DFT results

crystal, space group, system, functional, remark, result
3C-CSi, -, "substitutional Au on the Si site (Au_Si), M_tot = 2 μ_B at q = -1, M_tot = 1 μ_B at q = -2", r2SCAN, the spin is unsure; one charge would lose its carrier to a band; such values missed their lab check, "relaxation energy (charge -1, from the geometry of charge -2) 0.22 eV; Huang Rhys factor (charge -1, from the geometry of charge -2) 4.2; effective phonon energy (charge -1, along the -1/-2 configuration coordinate) 39 meV; relaxation energy (charge -2, from the geometry of charge -1) 0.21 eV; Huang Rhys factor (charge -2, from the geometry of charge -1) 4.0; effective phonon energy (charge -2, along the -1/-2 configuration coordinate) 40 meV"
rutile O2Sn, -, "substitutional Ca on the Sn site (Ca_Sn), M_tot = 2 μ_B at q = 0, M_tot = 1 μ_B at q = -1", HISS, such values missed their lab check, "relaxation energy (charge 0, from the geometry of charge -1) 1.36 eV; Huang Rhys factor (charge 0, from the geometry of charge -1) 42; effective phonon energy (charge 0, along the 0/-1 configuration coordinate) 28 meV; relaxation energy (charge -1, from the geometry of charge 0) 1.44 eV; Huang Rhys factor (charge -1, from the geometry of charge 0) 40; effective phonon energy (charge -1, along the 0/-1 configuration coordinate) 32 meV"
β-Ga2O3, "C2/m, No. 12", "defect pair of substitutional C on the O site and an interstitial H atom (C_O–H_i), 3-fold Ga-coordinated O site, mean distance 1.91 Å, total magnetic moment 1 μB for q = +2 and 0 μB for q = +1, metastable configuration for q = +1", DD-r2SCAN, it has rearranged away from the named sites; one charge is never the lowest (negative U); such values missed their lab check, "relaxation energy (charge +2, from the geometry of charge +1) 1.64 eV; Huang Rhys factor (charge +2, from the geometry of charge +1) 38; effective phonon energy (charge +2, along the +2/+1 configuration coordinate) 39 meV; relaxation energy (charge +1, from the geometry of charge +2) 2.12 eV; Huang Rhys factor (charge +1, from the geometry of charge +2) 42; effective phonon energy (charge +1, along the +2/+1 configuration coordinate) 47 meV"
monoclinic HfO2, "P2_1/c, No. 14", "defect pair of substitutional Ba on the Hf site and substitutional Ta on the Hf site (Ba_Hf–Ta_Hf), M_tot = 1 μ_B at q = -2, M_tot = 2 μ_B at q = -3", HSE06, the spin is unsure; the pair isn't bound at some charges; from an extrapolated curve; such values missed their lab check, "relaxation energy (charge -3, from the geometry of charge -2) 0.72 eV; Huang Rhys factor (charge -3, from the geometry of charge -2) 16"